Calculated properties

At the PBE+D3(BJ) level, HgGaSSe (P3m1, no. 156) shows an energy of formation of -0.22 eV/atom.

At the DFT-PBEsol level, TiMo (Pm$\bar{3}$m, no. 221) shows an energy of formation of -0.05 eV/atom.

According to DFT-PBEsol, WMoN$_{2}$ (Pmm2, no. 25) has a density of states within about 0.2 eV of the Fermi level of 0.504 states/eV per atom and a mean Fermi velocity of 5.660 10⁵ m/s.

According to DFT (LDA), 2H-gallium monoarsenide has a longitudinal speed of sound in a polycrystal of 4.977 km/s, a transverse speed of sound in a polycrystal of 2.883 km/s and an elastic Debye temperature of 339.6 K. Experiment gives GaAs (F-43m) a longitudinal speed of sound of 5.12 km/s, a transverse speed of sound of 3.35 km/s (single crystal, 300 K, piezoelectrically active shear mode) and a Debye temperature of 350 K.

According to DFT-r2SCAN, TiSiO4 (P-3m1) (at 8 GPa) has a change in volume of -5.927 %.

At the DFT-PBEsol level, MgCoO$_{2}$ (P3m1, no. 156) shows a largest spin moment on one atom of 2.447 μB.

At the MACE-MPA-0 (machine-learned potential) level, LaTi$_{2}$BiO$_{6}$ (R32, no. 155) shows a lowest optical phonon at the zone centre (negative if imaginary) of -94.38 cm⁻¹.

According to PET-MAD-S 1.6 (machine-learned potential), In$_{2}$Ga$_{3}$AlSb$_{6}$ (Pmm2, no. 25) (under biaxial strain of +2.4% in the (100) plane) has an energy relative to the unstrained cell of 10.23 meV/atom and a mean in-plane stress, positive in tension of 2.156 GPa.

According to PET-OMat-S (machine-learned potential), CdMgSTe (R3m) has an energy of formation of -0.82 eV/atom.

At the DFT-r2SCAN level, Nb$_{3}$CN$_{2}$ (C2/m, no. 12) shows an energy of formation of -1.01 eV/atom.

According to SevenNet-l3i5+D3(BJ) (machine-learned potential), MgNiTi$_{2}$O$_{6}$ (R3, no. 146) (under biaxial strain of +1% in the (0001) plane) has an energy relative to the unstrained cell of 2.285 meV/atom and a mean in-plane stress, positive in tension of 3.562 GPa.

At the DFT (LDA) level, ZrTa$_{2}$C$_{3}$ (P$\bar{3}$m1, no. 164) (remark: doubtful: it includes the strain energy of another functional's geometry) shows an energy of formation of -0.81 eV/atom.

At the revTPSS level, KCaCO$_{3}$F (P$\bar{6}$m2, no. 187) (under biaxial strain of +1% in the (0001) plane) (remark: doubtful) shows a hole mass (harmonic mean over directions) of 1.532 m_e.

According to DFT (LDA), GeSi2O6 (C2) (+1.6% uniaxial strain along [100]) has a calculated smallest direct gap of 5.316 eV.

At the DFT-r2SCAN level, tetragonal PbVO$_{3}$ (under biaxial strain of +0.75% in the (001) plane) shows a lattice constant a of 3.819 Å, a lattice constant c of 4.662 Å, a density of 7.475 g/cm³, a mean distance to the nearest neighbour of 1.941 Å, a shortest distance from O to its first shell of neighbours of 1.657 Å and a longest distance from O to its first shell of neighbours of 1.990 Å. Experiment gives unstrained PbVO3 (tetragonal, P4mm) a = 3.8, c = 4.67 Å.

According to PET-OMat-S (machine-learned potential), wurtzite magnesium monosulfide (P6$_{3}$mc, no. 186) has a shear modulus (Hill average) of 17.73 GPa, a Young's modulus (Hill average) of 48.03 GPa, an elastic constant C11 of 80.32 GPa, an elastic constant C12 of 45.24 GPa, an elastic constant C13 of 42.63 GPa and an elastic constant C33 of 73.77 GPa.

According to PET-OMat-S (machine-learned potential), In5P2As3 (Imm2) (-0.75% biaxial strain in the (010) plane) has a volume of 28.0 Å³/atom.

According to AM05, KLaNBr (R3m, no. 160) has a lowest optical phonon at the zone centre (negative if imaginary) of 71.37 cm⁻¹.

At the DFT-PBE level, KCuZrS$_{3}$ (Cmcm, no. 63) shows an energy of formation of -1.28 eV/atom.

At the PBE+D4 level, Ba2H3NO6 (P-62m) (-1% uniaxial strain along [0001]) shows an energy relative to the unstrained cell of 0.338 meV/atom and a uniaxial stress, positive in tension of -0.807 GPa.

At the DFT-r2SCAN level, lutetium orthoniobate (LuNbO$_{4}$) (P2/c, no. 13) (under biaxial strain of +1.5% in the (001) plane) shows a longest distance from O to its first shell of neighbours of 1.972 Å and a strain normal to the (001) plane of -1.088 %.

According to vdW-DF2, ScIn$_{2}$AlO$_{6}$ (R3, no. 146) has a calculated band gap of 3.02 eV.

According to DFT (LDA), CuGeO$_{2}$ (P4/nmm, no. 129) (with the lattice vectors of SnGeO$_{2}$) (remark: doubtful) has a density of states within about 0.2 eV of the Fermi level of 0.256 states/eV per atom.

According to DFT (LDA), TiCoNiSi$_{6}$ (P3m1, no. 156) (uniaxial strain ε = +2% along [1$\bar{1}$00]) (remark: doubtful: the average over energy may be far from the value at the Fermi level itself, and can even change the other way) has a density of states within about 0.2 eV of the Fermi level of 0.263 states/eV per atom.

At the DFT-PBE level, InGa3AlSb5 (R3m) shows a bulk modulus of 43 GPa.

At the DFT-PBE level, InGaAlP$_{3}$ (P3m1, no. 156) shows an energy of formation of -0.40 eV/atom.

According to DFT-r2SCAN, zirconium titanate (ZrTiO$_{4}$) (C2/m, no. 12) (under biaxial strain of +1.5% in the (010) plane) has a volume of 13.6 Å³/atom.

According to optB88-vdW, 2H-tantalum disulphide (at a pressure of 6 GPa) has a density of states within about 0.2 eV of the Fermi level of 0.761 states/eV per atom.

According to DFT-PBE, Ni$_{6}$MoSi$_{6}$ (P6/mmm, no. 191) (remark: doubtful) has a density of states within about 0.4 eV of the Fermi level of 0.431 states/eV per atom.

According to r²SCAN+rVV10, YAlN2 (R-3m) (remark: doubtful: it includes the strain energy of another functional's geometry) has an energy of formation of -1.57 eV/atom.

At the TPSS level, Ba$_{2}$ZrSi$_{2}$O$_{8}$ (P4bm, no. 100) (under biaxial strain of +3% in the (001) plane) shows a calculated band gap of 4.48 eV.

At the SCAN level, CsAgCl2 (Cmcm) shows a mean electron mass of 0.39 m_e.